Computed values

formula & method & remark & result \\
\hline
tetragonal MgF2(110) on tetragonal XeF2(101), fit 3 & r2SCAN+rVV10 & - & work of separation per unit area 0.400 J/m^2; minimum distance across the interface d_min 2.06 Å; interface dipole (ID) 0.974 eV \\
cubic NaBr(100) on rhombohedral CsGeI3(11-20), fit 2 & r2SCAN+rVV10 & - & work of separation per unit area 0.126 J/m^2; minimum distance across the interface d_min 3.13 Å; interface dipole (ID) 0.121 eV \\
C2/m TiO(001) on P63mc AlN(10-10) & r2SCAN+rVV10 & this method failed a lab check: work of separation & work of separation per unit area 2.14 J/m^2 \\
cubic Ge(110) on cubic CdTe(110) & r2SCAN+rVV10 & - & work of separation per unit area 0.891 J/m^2; minimum distance across the interface d_min 2.53 Å; interface dipole (ID) 0.486 eV \\
orthorhombic Al4CO4(010) on tetragonal GeO2(100) & r2SCAN+rVV10 & - & work of separation per unit area 1.32 J/m^2; minimum distance across the interface d_min 1.70 Å; interface dipole (ID) -1.20 eV \\
Pm-3m ScF3(100) on Pnma CsPbBr3(010) & r2SCAN+rVV10 & - & work of separation per unit area 0.550 J/m^2; minimum distance across the interface d_min 2.76 Å; interface dipole (ID) 2.65 eV \\
cubic GaSb(110) on orthorhombic GeSe(001) & r2SCAN+rVV10 & - & work of separation per unit area 0.384 J/m^2; minimum distance across the interface d_min 2.49 Å; interface dipole (ID) -0.0790 eV \\
orthorhombic Y3TaO7(010) on ferroelectric orthorhombic HfO2(100) & r2SCAN+rVV10 & - & work of separation per unit area 1.94 J/m^2; minimum distance across the interface d_min 2.09 Å; interface dipole (ID) -0.175 eV \\
β-TeO3(0001) on hexagonal MoSe2(0001) & r2SCAN+rVV10 & - & work of separation per unit area 0.770 J/m^2; minimum distance across the interface d_min 1.67 Å; interface dipole (ID) 3.04 eV \\
trigonal HfS2(0001) on tetragonal AgAlS2(101), fit 2 & r2SCAN+rVV10 & - & work of separation per unit area 0.255 J/m^2; minimum distance across the interface d_min 2.59 Å; interface dipole (ID) -0.480 eV \\
rhombohedral AlF3(01-12) on monoclinic ScTaO4(010) & r2SCAN+rVV10 & - & work of separation per unit area 1.11 J/m^2; minimum distance across the interface d_min 1.91 Å; interface dipole (ID) 2.54 eV \\
tetragonal LaOCl(001) on hexagonal LaBr3(10-11) & r2SCAN+rVV10 & - & work of separation per unit area 0.298 J/m^2; minimum distance across the interface d_min 3.08 Å; interface dipole (ID) -0.341 eV \\